formula & symmetry & system & theory & remark & result \\
\hline
Ti-substituted Pca2₁ HfO2, 18.8% of cation sites & - & cell and ions relaxed to zero stress, single Hf26Ti6O64 SQS cell, single-domain state, 1 along the long axis, 3 along P measured from the fluorite phase & DFT-LDA & not checked against measurements; uncertain, as one strain is very soft; functionals disagree widely & piezoelectric constant d33 -2.2 pm/V \\
*H2O → *OH + *H on Mo(110) predosed with oxygen to 8.0 atoms nm⁻² & - & 1.12 nm² surface supercell & r²SCAN+rVV10//rev-vdW-DF2 & the same calculation in rev-vdW-DF2 missed its lab check on clean surfaces' barriers; the barrier may be too high, as the path starts above the reactants' lowest state & activation barrier from the adsorbed reactant 0.78 eV; reverse activation barrier from the separately adsorbed products 1.74 eV; energy of the transition state less that on the clean surface, both relative to the gas 0.30 eV \\
Ga-Zn-O in the amorphous phase (Ga:Zn at. ratio 2:1) & - & Ga atom (neighbours O at 1.81, 1.82 and 1.84 Å; nearest metal Ga at 2.75 Å; 2.63 Å from the defect) at an O vacancy (charge +1; the missing O was bonded to 3 Ga; nearest metals Ga at 1.5 Å, Ga at 2.2 Å, Ga at 2.6 Å, Zn at 3.3 Å and Ga at 3.3 Å) & LAK on r²SCAN geometries & not checked against measurements; a learned potential made the glass; the isotropic part lacks core polarization; this form is never the stable one in HSE06 & isotropic ⁶⁹Ga hyperfine coupling 822 MHz; principal ⁶⁹Ga hyperfine value (smallest in size) 759 MHz; principal ⁶⁹Ga hyperfine value (middle in size) 761 MHz; principal ⁶⁹Ga hyperfine value (largest in size) 944 MHz \\
Si(100)-(2×1) slab fully Cl-capped at the dimers, one Cl per dimer atom & - & etch step (*Ge)2(*SiCl)SiCl + Cl(g) → (*Ge)2SiCl2 + *SiCl• (Cl• breaking the Si-Si dimer bond; Ge in place of two of the site's Si neighbours), surface unit cell of 1.18 nm² & r²SCAN+rVV10 & other bonds change too & length of the new Si-Cl bond in the product 2.07 Å \\
SiOCH model surface of methylated a-SiO2 (2.8 Si-CH3/nm², 1.4 OH/nm²) & - & diethyl sulfide adsorbed, 1.45 nm² supercell, gas pressure 10 Pa & transition-state theory on r²SCAN+rVV10 & not checked against measurements; one patch of a glass that a learned potential made; the slab may have a lower form & log10 of the equilibrium fractional coverage by the intact molecule, ignoring reactions (250 °C) -6.1 \\
amorphous InGaZnO4 quenched at 270 K/ps & - & Ga atom (bonded to 5 O; to 4 O without the defect; 2.44 Å from the defect) at an O vacancy holding two H (charge +2; as one H on metal and a hydroxyl; the missing O was bonded to 2 In and 2 Zn; nearest metals Zn at 1.7 Å, Zn at 1.9 Å, In at 2.9 Å, In at 3.4 Å and Ga at 3.5 Å) & LAK on r²SCAN geometries & such values missed their lab check; a learned potential made the glass; includes a lasting rearrangement of the glass & quadrupole coupling C_Q of ⁷¹Ga 14.1 MHz \\
gas-phase reaction MoOCl4 + Si(NH2)(OSiH3)3 → Mo(OSi(OSiH3)3)(NH2)Cl4 & - & second reactant: a molecular model of an amino group on oxide; surface modeled: silicon oxynitride & ωB97M-V//ωB97X-D3(BJ) (ωB97X-V for some structures) & not checked against measurements & activation enthalpy at 298 K (from separated reactants, singlet path) 81.3 kJ/mol \\
beta-Si3N4 & P63/m & interstitial Si, charge +2, C1 symmetry & RPBE at r²SCAN's lattice & - & mean distance from Si to 2 N neighbours (for the defect's Si) 2.166 Å \\